Formula & Symmetry & Case & Method & Remark & Result \\
\hline
Ba2LiAgCu2As4 & P-4m2 & - & r2SCAN meta-GGA & - & DOS near EF (about ±0.4 eV) 0.367 states/eV per atom; energy of mixing ΔE_mix (reference states: BaAgCuAs2 and BaLiCuAs2, both in space group P4/nmm) -12.86 meV per atom \\
hexagonal intermetallic Ca2Au3Bi & #191 & Na_Ca (next to 12 Au and 2 Ca), substituted fraction x = 1/12 & DFT (PBEsol) & doubtful & DOS near EF (about ±0.4 eV) 0.370 states/eV per atom \\
orthorhombic CaTi2O4 (calcium titanium oxide) & #63 & Zr_Ti, substituted fraction x = 1/12 & GAM & - & DOS near EF (about ±0.4 eV) 0.471 states/eV per atom \\
tetragonal intermetallic TiAu2Ga & #123 & neutral Ga_Au, 32-atom host supercell & DFT (PBEsol) & - & DOS near EF (about ±0.4 eV) 0.691 states/eV per atom; spin polarisation in the vicinity of the Fermi level -0.77 %; M_tot per cell 5.242 Bohr magnetons; max. atomic spin moment ms 0.588 Bohr magnetons \\
W3MoSi8 & P4/mmm & - & r2SCAN meta-GGA & - & DOS near EF (about ±0.4 eV) 0.102 states/eV per atom \\
monoclinic TaSnPt2Se8 (tantalum tin platinum selenide) & #6 & neutral Ta_Pt (site 1 of 2), 24-atom host supercell & rVV10 & - & DOS near EF (about ±0.4 eV) 0.361 states/eV per atom \\
tetragonal La4Al3O10 (lanthanum aluminum oxide) & #139 & C_O (site 3 of 4), C doping level: 5% & r2SCAN+D3(BJ)-ATM & - & DOS near EF (about ±0.4 eV) 0.019 states/eV per atom \\
monoclinic Ga6Cd3Zn2LiBa3 & #5 & - & DFT (PBEsol) & - & DOS near EF (about ±0.4 eV) 0.504 states/eV per atom; energy of mixing ΔE_mix (reference states: BaZnCdGa2 and BaLiCdGa2, both in space group Imm2) -0.019 meV per atom \\
rhombohedral ordered W0.5Mo0.5 & #146 & neutral V_W (14-fold site), 32-atom host supercell & HSE06 hybrid DFT & - & DOS near EF (about ±0.4 eV) 0.432 states/eV per atom \\
rhombohedral Ba2Pd6AuB (barium palladium gold boride) & #166 & Pt_Pd, substituted fraction x = 1/24 & r2SCAN meta-GGA & - & DOS near EF (about ±0.4 eV) 0.245 states/eV per atom \\
triclinic Hf2Zr2C3 (hafnium zirconium carbide) & #2 & neutral Zr_Hf, 28-atom host supercell & MVS & - & DOS near EF (about ±0.4 eV) 0.307 states/eV per atom \\
trigonal ZrNb2MoS8 (zirconium niobium molybdenum sulfide) & #156 & - & rVV10 & - & DOS near EF (about ±0.4 eV) 0.425 states/eV per atom; spin polarisation in the vicinity of the Fermi level -7.81 %; max. atomic spin moment ms 0.300 Bohr magnetons \\